Task: estimate the r²SCAN result for a (101̄0)-oriented CaAuSb surface (P6₃mc, #186) (d_slab = 4.0 Å).
Answer: valence band maximum below the vacuum level 3.59 eV

Task: estimate the r2SCAN+rVV10+SOC result for a (110)-oriented InGaAsSb surface (P222₁, #17) (d_slab = 13.0 Å).
Answer: valence band maximum below the vacuum level 4.83 eV

Q: What does PBEsol+D3(BJ) give for a free-standing 2D crystal of In₂Ga₂SSe₃ (Pm, #6) (1 monolayer) (remark: doubtful)?
A: The valence band maximum below the vacuum level is 5.85 eV.

Task: estimate the HSE result for a (110)-oriented CsPdBr₃ surface (C2/c, #15) (d_slab = 19.0 Å).
Answer: valence band maximum below the vacuum level 6.12 eV

Task: estimate the HSE06@PBE result for a (112̄0)-oriented SnGeSeTe surface (R3m, #160) (d_slab = 10.5 Å).
Answer: valence band maximum below the vacuum level 4.87 eV

Q: What does WC give for a free-standing 2D crystal of VCdI₄?
A: The valence band maximum below the vacuum level is 4.79 eV.

Q: What does HISS give for the (010) surface of CuCdAlTe3 (Cm) (8.7 Å film)?
A: The valence band maximum below the vacuum level is 5.85 eV.

Q: What does HSE give for the (010) surface of Zr2N2O (C2/m) (6.4 Å film)?
A: The valence band maximum below the vacuum level is 4.93 eV.

Task: estimate the HSE12 result for a (001)-oriented K₂TiBr₄I₂ surface (C2/m, #12) (d_slab = 6.2 Å).
Answer: valence band maximum below the vacuum level 6.88 eV

Q: What does r²SCAN give for the (110) surface of InAlAsSb (Pmn21) (3.7 Å film)?
A: The valence band maximum below the vacuum level is 5.43 eV.

Task: estimate the HSEsol result for a (001)-oriented SrPtH₄ surface (Immm, #71) (d_slab = 14.0 Å).
Answer: valence band maximum below the vacuum level 6.66 eV

Task: estimate the vdW-DF3-opt1 result for a (010)-oriented ordered Sr₀.₅Ca₀.₅O₂ surface (C2/m, #12) (d_slab = 7.1 Å).
Answer: valence band maximum below the vacuum level 3.63 eV

Task: estimate the r2SCAN+D3(BJ)-ATM result for Cl_F (2-fold site) in a sheet of PtOF₂ (1 out of 16) (remark: doubtful: the cell isn't fully relaxed).
Answer: valence band maximum below the vacuum level 8.68 eV

Task: estimate the HISS result for the (11-20) surface of InB2P2As (P3m1) (5.2 Å film) (remark: doubtful: this k-mesh is coarse for a metal).
Answer: valence band maximum below the vacuum level 4.94 eV

Q: What does r2SCAN+rVV10+SOC give for a (110)-oriented NaRaIrH₆ surface (F4̄3m, #216) (d_slab = 5.6 Å)?
A: The valence band maximum below the vacuum level is 4.28 eV.

Q: What does r²SCAN give for a (100)-oriented Cu₂GeS₃ surface (Imm2, #44) (d_slab = 5.6 Å)?
A: The valence band maximum below the vacuum level is 5.17 eV.

Task: estimate the GGA-PBEsol result for the (001) surface of CaMnF6 (Fm-3m) (12.1 Å film).
Answer: valence band maximum below the vacuum level 7.84 eV

Task: estimate the HSE12s result for v_Cu[0] in a sheet of Cu₂SnCl₆ (36-atom supercell) (remark: doubtful).
Answer: valence band maximum below the vacuum level 6.94 eV

Q: What does r2SCAN+rVV10 give for a (112̄0)-oriented CsFeGaF₆ surface (P312, #149) (d_slab = 10.8 Å)?
A: The valence band maximum below the vacuum level is 4.30 eV.

Task: estimate the HSE result for a free-standing 2D crystal of HfSnPtSe₆.
Answer: valence band maximum below the vacuum level 6.26 eV

Q: What does SG4 give for a (010)-oriented K₂HgTe₂ surface (C2/m, #12) (d_slab = 7.0 Å)?
A: The valence band maximum below the vacuum level is 4.68 eV.

Task: estimate the HSE06@PBE result for a (010)-oriented AgBi₂S₃Cl surface (P2₁/m, #11) (d_slab = 7.9 Å).
Answer: valence band maximum below the vacuum level 5.92 eV

Task: estimate the r²SCAN result for a (112̄0)-oriented film of Rb₂YScS₄ (approximately 8 Å thick, with Na on the outermost Rb sites).
Answer: valence band maximum below the vacuum level 4.62 eV

Q: What does LDA give for a (112̄0)-oriented KZnP surface (P6₃/mmc, #194) (d_slab = 8.1 Å)?
A: The valence band maximum below the vacuum level is 4.04 eV.